DFT results

- antiperovskite Sc3InN in Pm-3m, O substituting for N, 1 in 8: r²SCAN density of states within about 0.4 eV of the Fermi level 0.493 states/eV per atom
- PdCoGe in P-62m, Mn substituting for Co, 1 in 9: r²SCAN (remark: not the ground state; doubtful: the cells may differ in a second way, such as a distortion that only some of them made, so their differences needn't come from the stated change) density of states within about 0.4 eV of the Fermi level 0.448 states/eV per atom, spin polarisation near the Fermi level -50.46 %, net spin moment of the cell 14.27 μB
- Sc$_{4}$WRu$_{5}$ in P4/mmm, no. 123, (101) face, 12.3 Å thick film: r2SCAN+SOC density of states within about 0.2 eV of the Fermi level 0.637 states/eV per atom
- TiIn$_{3}$ in I4/mmm, no. 139, (100) face, 8.3 Å thick film: PBEsol density of states within about 0.2 eV of the Fermi level 1.036 states/eV per atom
- HfWTi$_{2}$O$_{8}$ in P$\bar{4}$m2, no. 115, Mo atom occupying a W lattice site (MoW), 1/4 substitution: r2SCAN+SOC density of states within about 0.4 eV of the Fermi level 0.289 states/eV per atom
- Mo$_{2}$CoB$_{2}$ in Immm, no. 71, (100) face, 7.9 Å thick film: r2SCAN+rVV10 (remark: doubtful: the cells may differ in a second way, such as a distortion that only some of them made, so their differences needn't come from the stated change) work function 4.6 eV
- TaSn3S8 in P-3m1, neutral Sn vacancy (site 2 of 2), 36-atom cell, from the pure elements: HSE06+D3(BJ) (remark: doubtful: it includes the strain energy of another functional's geometry) formation energy 8.1 eV
- Sr$_{2}$Rh$_{4}$ZnSn$_{3}$ in P$\bar{4}$m2, no. 115: PBEsol bulk modulus 103 GPa
- layered perovskite Sr2RuO4 in I4/mmm: HSE06 density of states within about 0.4 eV of the Fermi level 0.389 states/eV per atom
- AuAgIn in P4/nmm, no. 129, (001) face, 8.7 Å thick film: r²SCAN mean distance to the nearest neighbour 2.770 Å, distance between the film's outermost nuclei 6.843 Å, shortest distance between two atoms 2.767 Å
- GeSi5C2 in P3m1, (11-20) surface, 6.7 Å film: WC electron affinity 4.5 eV
- L21 TiCu$_{2}$Al: WC density of states within about 0.4 eV of the Fermi level 0.469 states/eV per atom
- ThOI$_{2}$ in R3m, no. 160, two-dimensional crystal, 2-layer slab: r2SCAN+D3(BJ)-ATM cleavage energy 0.2 J/m²
- Ta4Mo in I4/mmm, (101) surface, 9.5 Å film: HSEsol work function 3.7 eV
- CsGeTaS$_{5}$ in P$\bar{1}$, no. 2, (100) face, 13.2 Å thick film: PBEsol electron affinity 4.0 eV
- LaYSc$_{6}$ in P$\bar{6}$m2, no. 187, Zr atom occupying a Sc lattice site (ZrSc) (site 2 of 2), 8.33% Zr doping: HLE17 density of states within about 0.4 eV of the Fermi level 1.904 states/eV per atom